According to r2SCAN meta-GGA, V_O with added S near the a-SiO2/a-InGaZnO4 interface (1.2 angstroms inside the InGaZnO4 (amorphous) from interface 2) (remark: one site in one model; shallow levels aren't counted) has a stable charge across the gap of amorphous InGaZnO4 of 0.00 e. According to r2SCAN meta-GGA, V_O with added Cl near the a-Al2O3/a-InGaZnO4 interface (1.5 angstroms inside the InGaZnO4 (amorphous) from interface 1) (remark: one site in one model; shallow levels aren't counted) has a stable charge across the gap of amorphous InGaZnO4 of 1 e.